First-principles data

Task: estimate the r2SCAN+rVV10 result for SiH3(NMe2) adsorbed on AlN(0001), with OH on three in four of the top Al atoms and H2O on the rest (intact molecule, surface coverage 1.00 nm^-2) (remark: the slab has an unscreened polarization field; the surface is metastable, as it has a lower form; at best metastable, as a reacted form is lower in r2SCAN+rVV10).
Answer: d_min(H···N) for O-H···N hydrogen bonds donated by the surface 1.52 angstrom, largest Si-N bond length change, adsorbed minus free molecule 0.051 angstrom, largest C-N bond length change, adsorbed minus free molecule 0.024 angstrom and largest Si-H bond length change, adsorbed minus free molecule -0.021 angstrom

Q: What does r2SCAN+rVV10 give for CoCp(CO)2 adsorbed on hydroxylated β-Ga2O3(010), with 5.8 terminal OH and 5.8 bridging OH per nm² (intact molecule, surface coverage 0.73 nm^-2)?
A: The shortest H···O hydrogen-bond distance (surface O-H donor) is 2.24 angstrom, the largest Co-C bond length change, adsorbed minus free molecule is 0.039 angstrom, the maximum change in C–C bond length upon adsorption is 0.019 angstrom and the largest C-O bond length change, adsorbed minus free molecule is 0.011 angstrom.